DFT results

Formula & Symmetry & System & Theory & Remark & Result \\
\hline
HF2⁻ attack in water that opens the SiF2O(SiH2O)2 ring (a cluster mimicking strained SiO2) at the Si–O bond of SiF2-O & - & 3 further explicit waters, etchant at 1 mol/L, associative path & ωB97M-V/C-PCM//B3LYP-D4 & this method missed its lab check & relative free energy ΔG of the adduct INT3 at 25 °C with the separated reactants as reference 9.3 kJ/mol; Gibbs free energy of TS4 (Si–O cleavage and H transfer) relative to the separated reactants at 25 °C 11.2 kJ/mol; relative free energy of the product complex (PC) at 25 °C, with the sum of the isolated reactants set to zero -31.6 kJ/mol \\
bare TiN(100) & - & ordered monolayer of the phosphonic acid C8H19O3P (R-PO(OH)2 → RPO3* + H2, R = octyl), 3.2 molecules per nm², 2 per cell & rev-vdW-DF2 & not checked against measurements & reaction energy per molecule relative to the uncoated surface and gas-phase molecules (negative = favorable) -3.58 eV; SAM formation energy per area vs the unfunctionalized surface and gas-phase precursor (favorable when negative) -11.5 eV/nm²; substrate workfunction (WF) before SAM deposition 3.19 eV \\
the gas-phase ion-pair formation e⁻ + As(OMe)2 → As(OMe)⁻ + OCH3⁺ (rearranged) + e⁻ & - & - & ωB97M-V//ωB97X-D3(BJ) & not checked against measurements & thermodynamic threshold (T = 0 K) 9.29 eV \\
a-InGaZnO4 model prepared by cooling at 3 K/ps & - & O atom (bonded to 2 In, 1 Ga and 1 Zn; 3.84 Å from the defect) at interstitial H (charge -1; as H on metal; nearest metals Zn at 1.6 Å, Zn at 1.8 Å, Ga at 2.8 Å, Ga at 3.0 Å and In at 3.1 Å) & LAK on r2SCAN geometries & such values missed their lab check; a learned potential made the glass; usually not the lowest form at this charge & ¹⁷O quadrupolar coupling constant C_Q -2.81 MHz \\
Ru & P63/mmc & Cl on Ru's site & RPBE & not checked against measurements & site energy of Cl relative to its most favourable site, E_f − E_f,min 0.00 eV \\
OH-terminated α-cristobalite SiO2(101) bearing 4.9 single Si–OH groups per square nanometer & - & adsorbed product of the step O-SiH(NMe2)2* + H → O-SiH(NMe2)(NMeCH2)* + H2 (earlier: SiH(NMe2)3 binds at O-H and loses NMe2 as HNMe2), coverage 0.61 per nm² & r2SCAN on r2SCAN+rVV10 geometries & the product may have lower forms & vacuum level (VL) shift due to the adsorbate, referenced to the adsorbate-free surface -0.50 eV \\
amorphous oxide of In and Zn in the atomic ratio 1:5 & - & Zn atom (bonded to 4 O; 2.59 Å from the defect) (the lower in shift of 2 such) at interstitial H (charge -1; as a hydroxyl; nearest metals Zn at 2.3 Å, Zn at 2.3 Å, In at 2.5 Å, Zn at 2.6 Å and Zn at 2.6 Å) & r2SCAN meta-GGA & not checked against measurements; a learned potential made the glass; it may ionize in a larger cell; metals trap two of the electrons, and in HSE06 such forms are almost never as stable as charge +1; includes a lasting rearrangement of the glass; without the cell's charged background, about 0.2 eV higher per unit of positive charge; with the core hole its sign may differ & initial-state Zn 1s binding energy relative to the average for zinc in the defect-free film -0.12 eV; initial-state chemical shift of the Zn 1s XPS binding energy from the same atom's defect-free value -0.33 eV \\
polar orthorhombic (Pca21) Hf0.5Zr0.5O2 with Fe on 18.8% of the cation sites and compensating vacancies on 4.69% of the O sites & - & stress-free, one quasi-random Hf13Zr13Fe6O61 cell, uniform polarization reversal with oxygen crossing the cation planes, through Pbcm & HSE06 on r2SCAN+rVV10 geometries & an electronic state is unsure & calculated band gap (at the transition state) 3.18 eV \\
gas-phase reaction B(OiPr)3 + HF → BF(OiPr)2 + iPrOH & - & - & r2SCAN-D4//PBE0-D3(BJ) & not checked against measurements; the barrier from the reactants' complex may be much higher & single-step enthalpy barrier at 298 K from separated reactants 52.9 kJ/mol \\
a free-standing (10-10) film of 8 cation layers cut from α (corundum, R-3c) Al2O3 & - & indexed on a 4.8 × 4.8 × 13.0 Å cell, 2×1 cell, bare, doped with 2 Mg for Al and 1 O vacancy per 123 Å² cell, dopants in the middle layers & r2SCAN on r2SCAN+rVV10 geometries & not checked against measurements & solution energy (taking up rock-salt MgO and giving off corundum) 0.608 eV per Mg; absolute change in vacuum-level offset upon doping 0.08 eV \\
beta-Si3N4 & P63/m & S on N's site, in its lowest form at each charge & DD-r2SCAN & not checked against measurements & lowest eigenvalue of the elastic dipole tensor in charge state -3, with the Fermi level at the VBM (positive for lattice expansion) -9.9 eV; intermediate principal value of the elastic dipole tensor (positive = expansive) for charge state -3, Fermi level at the VBM -0.1 eV; P_max(q = -3, E_F = E_VBM), largest eigenvalue of the elastic dipole tensor (positive = expansion) 24.6 eV \\
formation of SiH2ISiH2I from SiH2I2 and SiH2 via gas-phase insertion & - & - & ωB97X-D3(BJ) & - & ΔS_r(T = 298 K, P = 1 bar) -156.1 J/(mol K); ΣZPE(products) − ΣZPE(reactants) 15.0 kJ/mol \\
bare Si(100), with buckled dimers (p(2×2)) & - & reaction SiH3Me → SiCH5* + H* (SiH3Me = methylsilane), 1.18 nm² cell & HSE06-D3(BJ)//r2SCAN+rVV10 & not checked against measurements & reaction energy to the adsorbed products, relative to the separated reactants -2.16 eV \\
S vacancy in free-standing monolayer 2H-MoS2 under 2% biaxial tensile strain & - & - & r2SCAN+rVV10 + spin-orbit coupling & such values missed their lab check & (0/-) defect level above the top of the valence band 1.23 eV; (0/-) defect level below the bottom of the conduction band 0.06 eV; charge-state transition energy E(0/-1) on the absolute vacuum scale -4.78 eV \\
an isolated pair of neutral Ne and Sc atoms & - & lowest electronic state found, relative to the separate atoms & scalar-relativistic MP2 & not checked against measurements & interaction energy ΔE_int at 1.5 Å 5.967 eV; interaction energy ΔE_int at 1.6 Å 3.907 eV; interaction energy ΔE_int at 1.8 Å 1.800 eV; interaction energy ΔE_int at 2 Å 0.964 eV; interaction energy ΔE_int at 2.2 Å 0.568 eV; interaction energy ΔE_int at 2.4 Å 0.374 eV \\
dissociation of gas-phase CFCl2⁺ into CCl2⁺ and F & - & - & ωB97M-V//ωB97X-D3(BJ) & not checked against measurements & 0 K dissociation energy 5.22 eV \\